Simulation summary

## interstitial H near the a-HfO2/a-In3GaZn2O8 interface, 0.6 Å into the amorphous HfO2 from interface 1, bonded to 1 O at charge +1, bonded to 2 Hf + 1 Zn at charge -1
HSE06 hybrid DFT results
remark: one site in one model; a metastable level; this method missed its lab check; includes rebonding
Franck–Condon (vertical) transition level from charge -1 to 0, above E_v of a-In3GaZn2O8: -0.05 eV
Franck-Condon shift in the final state of the -1 → 0 charge transition: 1.44 eV
ΔQ = (Σ m_i ΔR_i²)^½ between charge states 0 and -1: 8.1 amu^½ Å

## a-Al2O3/a-In3GaZn2O8 interface with a nearby oxygen vacancy, 5.2 Å into the amorphous Al2O3 from interface 1, at a site bonded to 4 Al
HSE06 hybrid DFT results
remark: one site in one model; one charge is only metastable; this method missed its lab check; includes rebonding
Franck–Condon (vertical) transition level from charge 0 to +1, above E_v of a-In3GaZn2O8: 1.51 eV
Franck-Condon shift in the final state of the 0 → +1 charge transition: 1.65 eV
ΔQ = (Σ m_i ΔR_i²)^½ between charge states +1 and 0: 4.0 amu^½ Å